Relaxed structures from a DFT study of interstitial H in Bi3SbTe6 (R-3m)

They can include metastable forms and reference structures, such as a clean host or a free molecule. Learned potentials proposed many of the starting structures, and made any amorphous part.

A periodic cell (Bi18HSb6Te36, atomic moments summing to 0.6 μB), relaxed in r2SCAN+rVV10 with forces of up to 0.10 eV/Å left:
61
Lattice="-4.3691 -2.5225 -10.4233 8.7383 5.045 -10.4233 0 -15.1351 0" pbc="T T T"
Te 4.368 2.48 -20.836
Sb 4.359 -7.614 -18.853
Bi 4.358 -0.055 -18.8
Te 4.369 -10.069 -17.101
Te 2.247 -6.372 -17.108
Te 2.12 1.201 -17.098
Te 4.366 -2.565 -17.025
Te 0.006 -12.565 -14.28
Te 2.248 -8.775 -14.171
Te 6.481 -8.814 -14.156
Te 0.008 -5.056 -14.246
Te 4.383 -5.124 -14.186
Te 2.155 -1.237 -14.232
Te 6.636 -1.247 -14.178
Te 4.378 2.511 -14.247
Sb 0.032 -15.084 -12.593
Bi -2.173 -11.354 -12.491
Bi 2.199 -11.345 -12.498
Bi -2.165 -3.808 -12.485
Bi 2.198 -3.792 -12.493
Bi 6.59 -3.809 -12.471
Bi 4.394 0.007 -12.482
Bi 6.547 3.77 -12.463
Bi 0.015 -7.554 -12.449
Sb 4.372 -7.562 -12.426
Te 0.008 -2.27 -10.629
Te 2.19 1.263 -10.461
Te -2.181 -13.893 -10.435
Te -4.353 -10.122 -10.42
Te 0.002 -10.109 -10.43
Te 4.353 -10.104 -10.424
Te -2.16 -6.332 -10.381
Te 2.16 -6.306 -10.409
Te 6.553 -6.334 -10.427
Te 4.375 -2.541 -10.442
Te 6.558 1.234 -10.428
H -0.016 -3.857 -9.442
Bi -0.015 -12.667 -8.406
Bi 6.519 -8.86 -8.383
Bi 4.355 -5.08 -8.404
Bi -2.203 -1.273 -8.393
Bi 2.171 -1.258 -8.407
Bi 6.562 -1.303 -8.385
Sb 4.36 2.483 -8.431
Bi -2.193 -8.894 -8.33
Bi 2.165 -8.881 -8.338
Sb -0.018 -5.246 -8.201
Te -2.254 -11.467 -6.679
Te 2.255 -11.438 -6.691
Te -2.125 -3.85 -6.669
Te 2.125 -3.826 -6.692
Te 4.365 0.028 -6.687
Te 4.36 -7.568 -6.618
Te -0.01 -0.034 -6.628
Te -0.009 -7.853 -6.442
Te 0.012 -10.159 -3.804
Te -0.01 -2.609 -3.754
Te 2.224 1.26 -3.779
Te 2.128 -6.276 -3.744
Bi 0.01 -12.641 -2.019
Sb 0.025 -5.052 -2.006

A periodic cell (Bi18HSb6Te36, charge -1), relaxed in r2SCAN+rVV10 with forces of up to 0.32 eV/Å left:
61
Lattice="-4.3691 -2.5225 -10.4233 8.7383 5.045 -10.4233 0 -15.1351 0" pbc="T T T"
Te 4.351 -12.619 -20.82
Sb 4.332 -7.58 -18.751
Bi 4.355 -0.066 -18.818
Te 4.474 -2.6 -17.086
Te 2.123 1.184 -17.069
Te 4.328 -10.024 -17.028
Te 2.085 -6.259 -16.951
Te 2.609 -1.499 -14.525
Te 4.388 2.499 -14.259
Te -0.003 -12.685 -14.182
Te 2.26 -8.799 -14.184
Te 6.494 -8.801 -14.154
Te -0.027 -5.012 -14.234
Te 6.715 -1.265 -14.154
Te 4.377 -5.157 -14.127
H 1.01 -0.621 -13.275
Bi 4.391 -0.062 -12.576
Bi 2.208 -11.369 -12.477
Bi -2.174 -11.327 -12.482
Bi 0.038 -7.53 -12.464
Bi 2.22 -3.751 -12.541
Bi 6.553 3.742 -12.452
Sb 4.371 -7.58 -12.404
Bi -2.171 -3.763 -12.439
Bi 6.587 -3.8 -12.418
Sb -0.258 -14.966 -12.275
Te 0.055 -10.114 -10.472
Te 2.195 1.231 -10.462
Te 4.38 -10.11 -10.408
Te -2.159 -6.302 -10.432
Te 2.181 -6.279 -10.414
Te 6.501 -6.298 -10.357
Te -0.029 -2.462 -10.425
Te 4.359 -2.523 -10.407
Te 8.728 -2.529 -10.423
Te 6.56 1.226 -10.442
Te -2.44 -13.756 -10.191
Bi -2.164 -8.843 -8.456
Bi -2.224 -16.389 -8.352
Bi -0.012 -12.636 -8.373
Bi 2.189 -8.81 -8.399
Sb -0.028 -5.027 -8.415
Bi 2.142 -1.248 -8.389
Sb 4.347 2.503 -8.409
Bi 6.515 -8.851 -8.335
Bi 4.35 -5.024 -8.303
Bi 6.531 -1.297 -8.335
Te -2.214 -11.369 -6.672
Te 2.244 -11.379 -6.676
Te 0.011 -7.487 -6.707
Te -2.154 -3.836 -6.666
Te 2.064 -3.787 -6.661
Te 4.353 0.075 -6.667
Te -0.026 -15.125 -6.596
Te 4.352 -7.574 -6.589
Te 0.007 -10.098 -3.797
Te 2.171 -6.29 -3.756
Te 2.198 -13.8 -3.689
Te -0.002 -2.601 -3.734
Bi -0.051 -12.595 -2
Sb 0.027 -5.051 -1.995

A periodic cell (Bi36HSb12Te72, charge +1), relaxed in r2SCAN+rVV10:
121
Lattice="-4.3691 -12.6126 10.4233 -13.1074 2.5225 10.4233 -13.1074 -2.5225 -10.4233" pbc="T T T"
Te -15.357 -3.832 -6.681
Te -17.461 -2.555 -3.776
Te -13.103 -2.577 -3.759
Te -15.326 -6.276 -3.745
Te -8.732 -2.582 -3.747
Bi -15.303 -8.872 -2.081
Sb -17.481 -4.975 -2.107
Bi -6.556 -1.279 -2.055
Bi -19.687 -1.246 -2.062
Sb -8.748 -5.057 -2.013
Bi -10.922 -1.258 -2.026
Bi -15.275 -1.234 -2.024
Bi -13.104 -5.144 -1.945
Te -15.295 -11.348 -0.002
Te -13.118 -7.587 0
Te -8.744 -7.565 0.009
Te -17.471 -7.547 0.021
Te -19.652 -3.768 -0.018
Te -15.299 -3.775 -0.01
Te -10.925 -3.781 0.008
Te -6.558 -3.783 0.003
Te -8.741 0 -0.002
Sb -17.48 -9.823 1.85
Bi -19.708 -13.9 2.02
Bi -15.262 -13.903 2.026
Bi -21.841 -10.078 2.032
Bi -24.047 -6.294 2.032
Bi -6.559 -6.298 2.049
Bi -26.215 -2.54 2.034
Sb -21.839 -2.511 2.007
Sb -13.096 -2.497 2.024
Sb -4.373 -2.526 2.011
Bi -13.108 -10.126 2.076
Bi -10.9 -6.295 2.055
Bi -19.688 -6.227 2.054
Bi -15.27 -6.227 2.079
Bi -17.471 -2.512 2.05
Bi -8.735 -2.527 2.053
Te -17.488 -12.549 3.725
Te -24.095 -8.86 3.743
Te -19.608 -8.812 3.713
Te -15.369 -8.819 3.72
Te -23.977 -1.307 3.744
Te -6.506 -1.298 3.749
Te -21.853 -12.608 3.812
Te -13.116 -12.627 3.824
Te -10.877 -8.866 3.759
Te -6.621 -8.865 3.754
Te -26.219 -5.048 3.814
Te -21.875 -4.962 3.756
Te -17.492 -5.023 3.824
Te -13.098 -4.963 3.77
Te -8.745 -5.047 3.821
Te -4.38 -4.982 3.752
Te -19.73 -1.293 3.752
Te -15.242 -1.288 3.755
Te -10.989 -1.291 3.756
H -17.474 -13.764 5.03
Te -21.835 -7.57 6.602
Te -13.106 -7.563 6.606
Te -4.372 -7.574 6.587
Te -17.473 0.002 6.604
Te -8.734 0.009 6.594
Te -24.08 -11.303 6.662
Te -19.594 -11.308 6.666
Te -15.347 -11.308 6.672
Te -10.861 -11.316 6.673
Te -6.61 -11.317 6.668
Te -26.196 -7.631 6.662
Te -17.472 -7.621 6.673
Te -8.741 -7.625 6.662
Te -23.97 -3.764 6.696
Te -19.715 -3.746 6.674
Te -15.23 -3.745 6.673
Te -10.976 -3.744 6.673
Te -6.495 -3.742 6.657
Te -13.105 -0.057 6.666
Bi -6.569 -6.327 8.348
Sb -26.228 -10.088 8.396
Bi -21.848 -10.072 8.381
Sb -17.48 -10.083 8.404
Bi -13.109 -10.077 8.379
Sb -8.749 -10.091 8.395
Bi -4.38 -10.088 8.37
Bi -24.005 -6.334 8.385
Bi -19.672 -6.314 8.383
Bi -15.289 -6.315 8.376
Bi -10.946 -6.308 8.38
Bi -17.484 -2.515 8.376
Sb -13.118 -2.524 8.397
Bi -8.744 -2.503 8.372
Bi -15.312 1.247 8.37
Bi -10.922 1.251 8.365
Te -26.212 -12.612 10.418
Te -21.848 -12.607 10.416
Te -17.48 -12.604 10.422
Te -8.743 -12.611 10.424
Te -4.369 -12.611 10.422
Te -24.033 -8.831 10.428
Te -19.667 -8.824 10.427
Te -15.296 -8.827 10.422
Te -10.924 -8.827 10.422
Te -6.554 -8.82 10.417
Te -17.481 -5.044 10.423
Te -13.108 -5.041 10.422
Te -8.734 -5.038 10.412
Te -15.293 -1.259 10.422
Te -10.919 -1.257 10.414
Sb -21.841 -7.562 12.449
Sb -13.102 -7.556 12.44
Bi -24.03 -11.341 12.476
Bi -19.648 -11.33 12.475
Bi -15.296 -11.33 12.477
Bi -10.911 -11.331 12.475
Bi -17.474 -7.57 12.473
Bi -15.283 -3.772 12.47
Te -17.484 -10.088 14.244
Te -21.856 -10.028 14.182
Te -13.121 -10.022 14.177
Te -15.241 -6.342 14.173
Te -15.231 -8.789 17.09

A periodic cell (Bi36HSb12Te72, charge +1), relaxed in r2SCAN+rVV10:
121
Lattice="-4.3691 -12.6126 10.4233 -13.1074 2.5225 10.4233 -13.1074 -2.5225 -10.4233" pbc="T T T"
Te -15.359 -3.836 -6.702
Te -17.47 -2.562 -3.755
Te -15.336 -6.282 -3.731
Te -13.107 -2.576 -3.73
Te -8.744 -2.595 -3.73
Bi -15.298 -8.871 -2.071
Sb -17.475 -4.966 -2.116
Bi -6.558 -1.279 -2.054
Sb -8.742 -5.057 -2.001
Bi -10.92 -1.261 -2.019
Bi -19.687 -1.244 -2.046
Bi -15.262 -1.232 -2.007
Bi -13.106 -5.119 -1.946
Te -19.657 -11.343 -0.005
Te -15.295 -11.348 -0.002
Te -13.117 -7.584 0.003
Te -8.744 -7.567 0.006
Te -17.477 -7.547 0.033
Te -19.656 -3.774 -0.01
Te -15.3 -3.777 -0.004
Te -10.925 -3.783 0.01
Te -6.559 -3.784 0.001
Te -21.841 -0.001 -0.005
Te -8.739 0.001 0
Te -4.378 -0.002 -0.001
Sb -17.48 -9.798 1.837
Bi -19.721 -13.911 2.008
Bi -15.256 -13.911 2.014
Bi -21.842 -10.083 2.023
Bi -24.052 -6.297 2.027
Bi -10.901 -6.299 2.048
Bi -6.563 -6.3 2.041
Bi -26.22 -2.545 2.027
Sb -21.843 -2.516 1.997
Bi -17.474 -2.515 2.047
Sb -13.102 -2.496 2.009
Bi -8.735 -2.53 2.046
Sb -4.384 -2.536 1.997
Bi -13.112 -10.12 2.068
Bi -19.695 -6.222 2.061
Bi -15.264 -6.221 2.08
Te -17.48 -12.556 3.697
Te -24.089 -8.86 3.724
Te -10.865 -8.864 3.739
Te -6.617 -8.862 3.732
Te -19.597 -8.808 3.696
Te -15.362 -8.811 3.707
Te -21.875 -4.956 3.746
Te -4.371 -4.979 3.732
Te -23.973 -1.306 3.726
Te -19.723 -1.291 3.733
Te -15.233 -1.282 3.735
Te -10.984 -1.286 3.734
Te -6.497 -1.295 3.731
Te -21.849 -12.606 3.79
Te -13.111 -12.622 3.806
Te -26.216 -5.047 3.796
Te -17.483 -5.019 3.815
Te -8.74 -5.045 3.803
Te -13.085 -4.947 3.752
H -17.475 -13.758 4.977
Te -21.839 -7.574 6.621
Te -13.109 -7.568 6.621
Te -4.376 -7.578 6.607
Te -17.48 -0.003 6.618
Te -8.739 0.007 6.615
Te -24.089 -11.31 6.687
Te -19.595 -11.311 6.689
Te -15.358 -11.314 6.693
Te -10.864 -11.318 6.692
Te -6.614 -11.321 6.688
Te -26.208 -7.635 6.681
Te -17.478 -7.63 6.691
Te -8.747 -7.634 6.685
Te -23.977 -3.76 6.716
Te -19.727 -3.752 6.695
Te -15.235 -3.747 6.689
Te -10.98 -3.747 6.692
Te -6.501 -3.748 6.674
Te -13.111 -0.067 6.687
Sb -26.227 -10.081 8.409
Bi -21.848 -10.07 8.392
Sb -17.471 -10.078 8.414
Bi -13.105 -10.075 8.386
Sb -8.739 -10.089 8.409
Bi -4.375 -10.086 8.378
Bi -24.004 -6.327 8.393
Bi -19.669 -6.314 8.388
Bi -15.283 -6.313 8.38
Bi -10.945 -6.306 8.388
Bi -6.569 -6.331 8.356
Bi -17.483 -2.513 8.382
Sb -13.111 -2.522 8.406
Bi -8.741 -2.499 8.38
Bi -15.311 1.247 8.374
Bi -10.921 1.252 8.372
Te -21.849 -12.609 10.423
Te -17.478 -12.603 10.421
Te -24.034 -8.831 10.427
Te -19.667 -8.823 10.426
Te -15.294 -8.826 10.421
Te -10.923 -8.826 10.423
Te -17.48 -5.044 10.422
Te -13.108 -5.044 10.423
Te -8.734 -5.038 10.415
Te -15.294 -1.261 10.421
Te -10.92 -1.259 10.415
Te -13.108 2.521 10.421
Sb -21.846 -7.566 12.435
Sb -13.108 -7.558 12.43
Bi -24.032 -11.34 12.471
Bi -19.649 -11.331 12.469
Bi -15.294 -11.327 12.474
Bi -10.918 -11.336 12.466
Bi -17.476 -7.573 12.464
Bi -15.286 -3.775 12.462
Te -17.479 -10.082 14.226
Te -21.847 -10.019 14.159
Te -13.109 -10.016 14.161
Te -15.235 -6.337 14.155
Te -15.235 -8.793 17.108

A periodic cell (Bi36HSb12Te72, charge -1), relaxed in r2SCAN+rVV10 with forces of up to 0.17 eV/Å left:
121
Lattice="-4.3691 -12.6126 10.4233 -13.1074 2.5225 10.4233 -13.1074 -2.5225 -10.4233" pbc="T T T"
Te -13.104 -2.52 -10.416
Te -15.34 -3.815 -6.692
Te -13.1 -2.517 -3.769
Te -15.346 -6.255 -3.7
Te -10.857 -6.248 -3.701
Te -17.455 -2.587 -3.682
Te -8.751 -2.583 -3.686
Bi -15.307 -8.835 -2.048
Bi -13.101 -5.022 -2.001
Bi -19.643 -1.258 -1.993
Bi -15.26 -1.271 -1.992
Bi -10.94 -1.274 -1.994
Bi -6.565 -1.261 -1.996
Sb -17.407 -5.009 -1.914
Sb -8.796 -5.007 -1.912
Te -15.296 -11.357 -0.004
Te -21.841 -7.57 0.004
Te -17.498 -7.593 -0.017
Te -13.102 -7.591 -0.024
Te -19.677 -3.792 0.005
Te -15.283 -3.783 0.011
Te -10.926 -3.782 0.018
Te -6.53 -3.793 0.01
Te -13.1 0 0.028
Te -4.366 0.003 0.021
Te -8.745 -0.003 0.05
Bi -19.669 -13.857 2.037
Bi -15.277 -13.866 2.042
Bi -21.835 -10.101 2.042
Sb -17.48 -10.102 2.004
Bi -13.103 -10.116 2.026
Bi -24.042 -6.296 2.029
Bi -19.637 -6.293 2.048
Bi -15.312 -6.333 1.995
Bi -10.885 -6.335 1.986
Bi -6.568 -6.295 2.043
Bi -26.211 -2.544 2.028
Sb -21.855 -2.518 2.018
Bi -17.498 -2.524 2.012
Bi -8.704 -2.531 2.022
Sb -4.349 -2.519 2.016
Sb -13.106 -2.521 3.081
Te -17.472 -12.547 3.732
Te -24.076 -8.854 3.731
Te -19.592 -8.861 3.734
Te -15.369 -8.89 3.7
Te -10.843 -8.887 3.699
Te -6.614 -8.861 3.732
Te -21.839 -4.977 3.731
Te -4.366 -4.982 3.733
Te -23.975 -1.29 3.735
Te -19.739 -1.297 3.715
Te -6.461 -1.307 3.726
Te -21.833 -12.606 3.811
Te -13.11 -12.611 3.801
Te -13.102 -5.416 3.834
Te -8.755 -5.056 3.788
Te -26.212 -5.046 3.801
Te -17.453 -5.037 3.779
Te -15.591 -1.068 3.857
Te -10.618 -1.081 3.876
H -13.11 -2.543 4.819
Te -21.828 -7.565 6.605
Te -4.374 -7.572 6.616
Te -24.073 -11.318 6.713
Te -19.572 -11.33 6.73
Te -15.35 -11.333 6.74
Te -10.875 -11.323 6.718
Te -6.617 -11.323 6.702
Te -26.207 -7.636 6.696
Te -17.456 -7.648 6.695
Te -13.103 -7.632 6.678
Te -8.757 -7.646 6.697
Te -10.98 -3.758 6.699
Te -19.719 -3.727 6.691
Te -15.224 -3.743 6.694
Te -6.49 -3.747 6.697
Te -13.105 -0.057 6.707
Te -17.528 0.038 6.679
Te -8.678 0.033 6.683
Bi -19.635 -6.293 8.326
Sb -26.209 -10.09 8.422
Bi -21.822 -10.065 8.383
Bi -13.111 -10.098 8.427
Sb -8.739 -10.09 8.421
Bi -4.377 -10.077 8.387
Bi -23.998 -6.307 8.374
Bi -15.306 -6.325 8.368
Bi -10.938 -6.317 8.4
Bi -6.552 -6.292 8.355
Bi -17.501 -2.528 8.368
Sb -13.107 -2.529 8.426
Bi -8.71 -2.53 8.373
Bi -15.309 1.252 8.403
Bi -10.906 1.252 8.403
Sb -17.469 -10.163 8.514
Te -26.214 -12.606 10.437
Te -21.828 -12.58 10.44
Te -24.021 -8.826 10.418
Te -19.643 -8.797 10.407
Te -15.284 -8.798 10.435
Te -10.913 -8.828 10.443
Te -6.565 -8.836 10.415
Te -21.814 -5.053 10.397
Te -17.472 -5.041 10.42
Te -13.102 -5.03 10.423
Te -15.279 -1.263 10.424
Te -10.925 -1.263 10.424
Bi -19.657 -11.299 12.428
Bi -15.281 -11.312 12.448
Sb -21.836 -7.563 12.421
Sb -13.096 -7.55 12.436
Bi -24.042 -11.333 12.463
Bi -10.899 -11.339 12.476
Bi -17.473 -7.579 12.468
Bi -15.279 -3.773 12.456
Te -21.848 -9.986 14.135
Te -13.093 -9.98 14.147
Te -17.475 -10.082 14.226
Te -15.23 -6.331 14.154
Te -15.229 -8.797 17.13

A periodic cell (Bi36HSb12Te72, atomic moments summing to 0.6 μB), relaxed in r2SCAN+rVV10:
121
Lattice="-4.3691 -12.6126 10.4233 -13.1074 2.5225 10.4233 -13.1074 -2.5225 -10.4233" pbc="T T T"
Te -15.369 -3.826 -6.716
Te -13.13 -2.51 -3.789
Te -15.367 -6.273 -3.735
Te -10.897 -6.236 -3.709
Te -17.482 -2.587 -3.723
Te -8.795 -2.572 -3.692
Bi -15.298 -8.847 -2.048
Sb -17.488 -5.042 -1.996
Bi -13.168 -5.027 -2.04
Bi -19.676 -1.266 -2.032
Bi -15.3 -1.261 -2.027
Bi -6.559 -1.281 -2.028
Bi -10.977 -1.226 -2.021
Sb -8.968 -4.918 -1.873
Te -15.295 -11.353 -0.01
Te -21.838 -7.568 0.001
Te -17.474 -7.574 -0.012
Te -13.081 -7.584 -0.031
Te -24.018 -3.778 0.008
Te -19.662 -3.78 0.003
Te -15.312 -3.768 0.016
Te -6.58 -3.805 -0.034
Te -13.139 -0.001 0.042
Te -8.751 -0.001 0.01
Te -4.377 -0.001 -0.006
Te -11.075 -3.699 0.112
Bi -19.677 -13.866 2.023
Bi -15.287 -13.868 2.03
Bi -21.839 -10.102 2.037
Sb -17.476 -10.092 2
Bi -13.108 -10.109 2.025
Bi -24.03 -6.292 2.041
Bi -19.638 -6.3 2.025
Bi -15.263 -6.316 1.983
Bi -10.9 -6.307 2.033
Bi -6.565 -6.301 2.014
Bi -26.218 -2.535 2.029
Sb -21.847 -2.514 2.013
Sb -13.118 -2.512 2.046
Bi -8.734 -2.535 2.043
Sb -4.383 -2.529 1.989
Bi -17.473 -2.505 2.065
Te -17.484 -12.548 3.718
Te -24.086 -8.862 3.727
Te -19.598 -8.862 3.724
Te -15.347 -8.866 3.707
Te -10.868 -8.862 3.718
Te -6.619 -8.859 3.713
Te -21.835 -4.974 3.734
Te -13.1 -5.001 3.722
Te -4.373 -4.982 3.712
Te -23.983 -1.292 3.723
Te -19.744 -1.28 3.744
Te -10.98 -1.296 3.748
Te -6.493 -1.298 3.725
Te -21.845 -12.616 3.794
Te -13.123 -12.609 3.793
Te -17.407 -5.081 3.751
Te -8.732 -5.054 3.79
Te -26.214 -5.045 3.791
Te -15.319 -1.239 3.799
Te -19.3 -3.996 6.405
Te -21.83 -7.574 6.606
Te -13.094 -7.579 6.63
Te -4.369 -7.569 6.614
Te -17.496 0.005 6.621
Te -8.735 0.002 6.625
Te -24.088 -11.322 6.691
Te -19.598 -11.32 6.701
Te -15.356 -11.316 6.7
Te -10.868 -11.321 6.698
Te -6.616 -11.319 6.688
Te -17.434 -7.694 6.702
Te -26.206 -7.64 6.683
Te -8.738 -7.637 6.691
Te -15.168 -3.755 6.697
Te -10.969 -3.753 6.694
Te -6.493 -3.748 6.695
Te -13.108 -0.066 6.692
H -20.676 -3.196 7.454
Bi -19.618 -6.358 8.346
Bi -17.421 -2.54 8.34
Sb -26.214 -10.092 8.407
Bi -21.849 -10.074 8.381
Sb -17.48 -10.11 8.441
Bi -13.1 -10.086 8.394
Sb -8.741 -10.096 8.411
Bi -4.373 -10.081 8.376
Bi -24.006 -6.307 8.371
Bi -15.254 -6.331 8.403
Bi -10.925 -6.316 8.384
Bi -6.541 -6.318 8.377
Sb -13.08 -2.518 8.423
Bi -8.729 -2.506 8.391
Bi -15.314 1.251 8.379
Bi -10.913 1.254 8.382
Te -26.218 -12.611 10.422
Te -21.854 -12.604 10.435
Te -24.029 -8.825 10.41
Te -19.662 -8.827 10.412
Te -15.291 -8.834 10.429
Te -10.921 -8.829 10.424
Te -6.556 -8.832 10.413
Te -21.831 -5.017 10.375
Te -17.47 -5.048 10.412
Te -13.097 -5.043 10.423
Te -15.292 -1.263 10.41
Te -13.113 2.52 10.409
Sb -21.851 -7.551 12.413
Sb -13.103 -7.566 12.433
Bi -24.054 -11.334 12.459
Bi -19.672 -11.345 12.498
Bi -15.312 -11.349 12.476
Bi -10.914 -11.342 12.458
Bi -17.477 -7.581 12.454
Bi -15.279 -3.779 12.451
Te -21.873 -9.98 14.145
Te -15.236 -6.337 14.147
Te -17.484 -10.081 14.231
Te -13.108 -10.022 14.153
Te -15.233 -8.797 17.112

A periodic cell (Bi36HSb12Te72, charge +1), relaxed in r2SCAN+rVV10:
121
Lattice="-4.3691 -12.6126 10.4233 -13.1074 2.5225 10.4233 -13.1074 -2.5225 -10.4233" pbc="T T T"
Te -15.35 -3.824 -6.667
Te -15.334 -6.274 -3.761
Te -13.09 -2.515 -3.811
Te -17.46 -2.565 -3.748
Te -8.73 -2.578 -3.737
Sb -17.556 -5.096 -2.123
Bi -13.087 -5.048 -2.061
Bi -15.266 -1.242 -2.058
Bi -15.309 -8.846 -2.041
Sb -8.745 -5.049 -2.012
Bi -10.931 -1.269 -2.027
Bi -6.542 -1.267 -2.042
Bi -19.625 -1.238 -1.988
Te -15.294 -11.352 0.004
Te -17.49 -7.57 -0.006
Te -13.113 -7.566 0.008
Te -8.74 -7.564 0.013
Te -19.665 -3.794 -0.003
Te -15.369 -3.829 0.007
Te -10.939 -3.774 0.025
Te -6.556 -3.782 0.015
Te -21.844 0 0.008
Te -17.458 0.005 0.024
Te -13.104 -0.017 0.027
Te 0.002 0.001 -0.001
Sb -13.399 -2.694 1.77
Bi -15.28 -13.865 2.047
Sb -17.488 -10.104 2.02
Bi -24.04 -6.297 2.047
Bi -19.663 -6.306 2.048
Bi -10.923 -6.303 2.045
Sb -21.86 -2.523 2.022
Sb -4.343 -2.527 2.014
Bi -19.669 -13.872 2.051
Bi -21.844 -10.099 2.051
Bi -13.104 -10.105 2.051
Bi -15.347 -6.382 2.08
Bi -6.561 -6.305 2.052
Bi -26.214 -2.533 2.051
Bi -17.561 -2.528 2.089
Bi -8.66 -2.527 2.062
H -11.886 -1.799 3.085
Te -13.168 -4.995 3.707
Te -4.372 -4.988 3.749
Te -15.271 -1.337 3.713
Te -6.464 -1.288 3.749
Te -21.844 -12.614 3.823
Te -17.491 -12.562 3.753
Te -13.116 -12.617 3.824
Te -24.093 -8.862 3.755
Te -19.618 -8.873 3.754
Te -15.37 -8.908 3.78
Te -10.877 -8.867 3.759
Te -6.618 -8.864 3.764
Te -17.511 -5.065 3.838
Te -8.744 -5.052 3.823
Te -26.219 -5.049 3.822
Te -21.866 -4.991 3.753
Te -23.988 -1.3 3.752
Te -19.766 -1.293 3.783
Te -10.63 -1.088 4.038
Te -21.837 -7.562 6.617
Te -13.1 -7.559 6.606
Te -4.363 -7.564 6.602
Te -6.511 -3.759 6.646
Te -17.467 0.002 6.608
Te -24.066 -11.308 6.692
Te -19.591 -11.31 6.677
Te -15.338 -11.318 6.68
Te -10.856 -11.315 6.674
Te -6.601 -11.314 6.671
Te -26.199 -7.626 6.681
Te -17.465 -7.634 6.691
Te -8.734 -7.629 6.666
Te -23.962 -3.746 6.675
Te -19.717 -3.743 6.687
Te -15.226 -3.746 6.674
Te -10.973 -3.749 6.662
Te -13.096 -0.051 6.664
Te -8.671 0.038 6.667
Sb -26.218 -10.092 8.409
Bi -21.844 -10.07 8.394
Sb -17.475 -10.095 8.414
Bi -13.104 -10.082 8.379
Sb -8.744 -10.1 8.399
Bi -4.369 -10.084 8.373
Bi -6.559 -6.35 8.381
Bi -24.023 -6.321 8.391
Bi -19.675 -6.316 8.396
Bi -15.28 -6.305 8.376
Bi -10.942 -6.318 8.378
Bi -17.47 -2.515 8.375
Sb -13.11 -2.518 8.395
Bi -8.768 -2.514 8.395
Bi -15.303 1.252 8.374
Bi -10.915 1.268 8.386
Te -13.102 -12.607 10.432
Te -8.731 -12.611 10.421
Te -24.027 -8.827 10.435
Te -19.656 -8.829 10.438
Te -15.29 -8.832 10.437
Te -10.919 -8.823 10.421
Te -6.554 -8.829 10.422
Te -17.474 -5.045 10.43
Te -13.104 -5.037 10.415
Te -8.739 -5.048 10.418
Te -15.283 -1.261 10.416
Te -10.924 -1.262 10.416
Sb -13.094 -7.538 12.439
Bi -24.037 -11.335 12.483
Bi -19.638 -11.339 12.486
Bi -15.254 -11.271 12.487
Bi -10.885 -11.327 12.452
Sb -21.838 -7.561 12.457
Bi -17.474 -7.566 12.481
Bi -15.275 -3.774 12.469
Te -21.853 -10.029 14.185
Te -13.085 -9.998 14.174
Te -15.237 -6.336 14.177
Te -17.476 -10.084 14.255
Te -15.218 -8.785 17.097

A periodic cell (Bi18HSb6Te36, charge -1), relaxed in r2SCAN+rVV10 with forces of up to 0.25 eV/Å left:
61
Lattice="-4.3691 -2.5225 -10.4233 8.7383 5.045 -10.4233 0 -15.1351 0" pbc="T T T"
Sb 4.326 -7.579 -18.854
Bi 4.375 -0.059 -18.847
Te 4.351 -10.04 -17.111
Te 2.18 -6.338 -17.113
Te 2.154 1.177 -17.115
Te 4.338 -2.546 -17.049
Te 0.004 -5.08 -14.259
Te -0.005 -12.722 -14.162
Te 2.291 -8.863 -14.176
Te 6.512 -8.816 -14.188
Te 2.113 -1.267 -14.164
Te 6.564 -1.281 -14.2
Te 4.384 2.485 -14.247
Te 4.347 -5.167 -14.137
Bi -2.183 -11.36 -12.518
Bi 0.004 -7.629 -12.545
Bi -2.16 -3.799 -12.506
Bi 2.168 -3.841 -12.452
Bi 4.379 -0.008 -12.472
Bi 6.59 3.736 -12.496
Bi 2.216 -11.401 -12.444
Sb 4.384 -7.633 -12.427
Bi 6.538 -3.814 -12.414
Sb 0.007 -0.015 -12.418
Te 6.855 1.083 -10.72
Te -2.153 -6.349 -10.482
Te -2.203 -13.871 -10.411
Te 2.165 -13.88 -10.366
Te 4.386 -10.191 -10.414
Te -0.009 -10.125 -10.436
Te 2.166 -6.373 -10.434
Te 6.522 -6.341 -10.419
Te -0.021 -2.541 -10.428
Te 4.314 -2.54 -10.386
Te 8.713 -2.538 -10.418
H 5.404 1.747 -9.268
Bi -2.209 -16.393 -8.389
Bi 6.517 -8.876 -8.402
Bi -2.241 -8.848 -8.417
Sb -0.028 -5.08 -8.446
Bi 4.313 -5.123 -8.396
Bi 6.51 -1.294 -8.379
Bi -0.037 -12.597 -8.28
Bi 2.138 -8.91 -8.305
Bi 2.138 -1.291 -8.348
Sb 4.222 -12.606 -8.196
Te -2.351 -11.378 -6.684
Te -0.028 -7.506 -6.71
Te 2.101 -3.863 -6.658
Te -2.162 -3.848 -6.695
Te -0.04 -15.152 -6.587
Te 4.375 -7.631 -6.605
Te 4.319 0.03 -6.602
Te 1.835 -11.216 -6.356
Te 2.317 -6.415 -3.945
Te 0.041 -2.613 -3.851
Te 2.23 -13.834 -3.77
Te -0.086 -10.072 -3.796
Sb 0.05 -5.079 -2.178
Bi 0 -12.587 -2.036
Te 0.003 -0.027 -0.027
